Within DFT-r2SCAN, F migration by the interstitial mechanism in zinc-blende ZnS [F-43m] (path: the lowest for long-range travel, charge -1) (remark: not checked against measurements) is found to have an activation barrier for hopping of 1.35 eV, a migration volume ΔVm = ∂Em/∂P of -2.3 Å³, a minimum ∂Em/∂ε_biax over orientations, (001) plane, tensile strain positive of -19 meV/%, a rate of change of the diffusion barrier with equibiaxial tensile strain in the (001) plane, highest value over orientations of 23 meV/%, a minimum strain derivative of the migration barrier over orientations, uniaxial stress along [110] (tensile strain positive) of -50 meV/% and a highest change in migration barrier per unit tensile strain over all orientations, uniaxial stress along [110] of 30 meV/%.
An O atom (neighbours Zn at 1.91 Å (which has 3 O), Zn at 1.97 Å (4 O), Zn at 2.01 Å (4 O), Zn at 2.03 Å (3 O); 2.7 Å from the defect) at an O vacancy (charge +1; the missing O was bonded to 4 Zn; nearest metals Zn at 1.9 Å, Zn at 2.1 Å, Zn at 2.3 Å, Zn at 3.1 Å and In at 3.5 Å) in a-In–Ga–Zn–O with cation ratio In:Ga:Zn = 1:1:4 was studied in LAK on r2SCAN geometries (remark: not checked against measurements; a learned potential made the glass; this form is never the stable one in HSE06), where its ¹⁷O isotropic hyperfine coupling constant equals -94.0 MHz, its principal ¹⁷O hyperfine coupling constant of smallest magnitude equals -78.0 MHz, its ¹⁷O HFC tensor principal value of intermediate magnitude equals -78.0 MHz and its principal ¹⁷O hyperfine coupling constant of largest magnitude equals -126 MHz.
Within HSE06+rVV10 on r2SCAN+rVV10 geometries, one Y adatom on defective free-standing monolayer 1T-PtSe2 (one Pt vacancy) (remark: the same calculation in r2SCAN+rVV10 missed its lab check; may not be converged; the atom pulls one of the sheet's from its place) is found to have a saddle-point energy for permeation relative to the free atom of -5.49 eV and an energy at the top of the pass-through path measured from the adatom state on the pristine monolayer of -0.74 eV.
the gas-phase dissociative electron attachment e⁻ + InMe2Et → InMe2⁻ + C2H5 was studied in CCSD(T)//ωB97X-D3(BJ) (remark: not checked against measurements), where its thermochemical onset at 0 K equals 1.19 eV.
the reaction Ti(CH3CH(CH3)O)2* → Ti(CH3CH(CH3)O)* + CH3CH(CH3)O* on Al-terminated Al3Ti(110) was studied in optB88-vdW//rev-vdW-DF2 (remark: this method puts whole depositions too far uphill), where its ΔE_rxn (species adsorbed separately) equals 0.80 eV.
A Fe substitutional on Mg in rock-salt MgO (defect density 1e20 cm-3, +1 charge state, 5 unpaired spins, electron-phonon scattering not included) was studied in PBEsol (partly with r2SCAN force constants) + T-matrix and Boltzmann transport (remark: the same calculation in r2SCAN missed its lab check on dopants that give free carriers; the defect's scattering is probably a little low; leaves out scattering by the defect's spin or reorientation), where its relative reduction in κph (300 K) equals 17 % and its defect-induced thermal resistivity at 300 K equals 3.7 m K/kW.
gaseous As(OH)3 (name: trihydroxyarsine) was studied in ωB97M-V without VV10//ωB97X-D3(BJ), where its permanent dipole moment equals 1.87 D.
Within PBEsol ΔSCF on HSE06 geometries, a Si atom (bonded to 4 C at 1.81 to 1.92 Å; bonded to the added C; 3.0 Å into the 4H-SiC from the interface at the Si face (0001) of 4H-SiC) at interstitial C (charge -1; spin moment 1 μB; 3.1 Å into the 4H-SiC from the interface at the Si face (0001) of 4H-SiC) in a stack of SiO2 on the {0001} faces of 4H-SiC (remark: atoms' shifts narrowly missed their lab check; one small model of the interface; the mean of any spin-split line; the frozen core made Si's shifts 12% too large in test molecules) is found to have an EB(Si 2p) − ⟨EB⟩(Si 2p inside defect-free 4H-SiC) of -0.48 eV.